DFT results

DFT (r2SCAN) gives Nb2WV2 [R-3m, No. 166] a density of 10.03 g/cm³, a mean distance to the nearest neighbour of 2.691 Å, a lattice constant a of 4.436 Å, a lattice constant c of 13.75 Å and a mean distance from the Nb site to its 8 nearest neighbours of 2.731 Å.
rVV10 gives BiSb3P4O4 [P1, No. 1] a density of 4.673 g/cm³, a mean distance to the nearest neighbour of 2.002 Å, a lattice constant a of 6.022 Å, a lattice constant b of 6.584 Å, a lattice constant c of 7.678 Å and a mean distance from the O site to its first shell of neighbours of 1.556 Å.
DFT (r2SCAN) gives RhCu5 [Cmmm] a density of 9.780 g/cm³, a mean distance to the nearest neighbour of 2.519 Å, a lattice constant a of 3.693 Å, a lattice constant b of 10.68 Å, a lattice constant c of 3.622 Å and a mean distance from the Cu site to its 12 nearest neighbours of 2.561 Å.
DFT (r2SCAN) predicts that AgGaTe2 [Amm2] has a density of 5.764 g/cm³, a mean distance to the nearest neighbour of 2.663 Å, a lattice constant a of 8.930 Å, a lattice constant b of 8.834 Å, a lattice constant c of 12.64 Å and a mean distance from the Ga site to its 4 nearest neighbours of 2.704 Å. When AgGaTe2 (chalcopyrite, I-42d) is measured, the density is 6.08 g/cm³ (298 K).
DFT (r2SCAN) gives Ni2MnTaO6 [R3] a density of 7.240 g/cm³, a mean distance to the nearest neighbour of 1.962 Å, a lattice constant a of 5.059 Å, a lattice constant c of 13.95 Å and a mean distance from the Mn site to its 6 nearest neighbours of 2.029 Å.
DFT (r2SCAN) gives TaSiSe2 [P63/mmc] a density of 7.144 g/cm³, a mean distance to the nearest neighbour of 2.596 Å, a lattice constant a of 3.366 Å, a lattice constant c of 17.38 Å and a mean distance from the Si site to its 2 nearest neighbours of 2.656 Å.
DFT-PBEsol predicts that Li3SbSSe3 [R3m, No. 160] has a density of 2.813 g/cm³, a mean distance to the nearest neighbour of 2.451 Å, a lattice constant a of 8.685 Å, a lattice constant c of 11.16 Å and a mean distance from the Sb site to its 4 nearest neighbours of 2.445 Å.
DFT (r2SCAN) predicts that Ni4Pt2CoFe [P-4m2, No. 115] has a density of 12.66 g/cm³, a mean distance to the nearest neighbour of 2.560 Å, a lattice constant a of 3.677 Å, a lattice constant c of 14.36 Å and a mean distance from the Co site to its 12 nearest neighbours of 2.572 Å.
DFT (r2SCAN) predicts that PbSi8C [R3m, No. 160] has a density of 3.735 g/cm³, a mean distance to the nearest neighbour of 2.260 Å, a lattice constant a of 3.798 Å, a lattice constant c of 47.38 Å and a mean distance from the Pb site to its 4 nearest neighbours of 2.568 Å.
hybrid DFT (HSE06) predicts that SrSi2-type barium silicide ((001) plane strained biaxially by -1.2%) has a density of 4.313 g/cm³, a mean distance to the nearest neighbour of 2.731 Å, a shortest distance from Ba to its first shell of neighbours of 3.342 Å, a longest distance from Ba to its first shell of neighbours of 3.392 Å and a strain normal to the (001) plane of 1.004 %. Measurements on unstrained BaSi2 (orthorhombic BaSi2 type, Pnma) find a density of 3.54 g/cm³.
DFT (r2SCAN) predicts that L12 TiPt3 [Pm-3m] (-1% uniaxial strain along [001]) has a density of 17.49 g/cm³, a mean distance to the nearest neighbour of 2.764 Å, a shortest distance from Ti to its first shell of neighbours of 2.764 Å, a longest distance from Ti to its first shell of neighbours of 2.783 Å and a mean transverse strain of 0.364 %.
DFT (r2SCAN) gives Al3PAsSb [P3m1, No. 156] a density of 3.541 g/cm³, a mean distance to the nearest neighbour of 2.451 Å, a lattice constant a of 4.081 Å, a lattice constant c of 40.13 Å and a mean distance from the Al site to its 4 nearest neighbours of 2.505 Å.